DFT results

r2SCAN gives the (01-12) SrGa2Sb2O7 surface (space group R32) (top layer half a plane of O, then Sb, from the bulk band edges) an E_vac − E_VBM of 6.28 eV.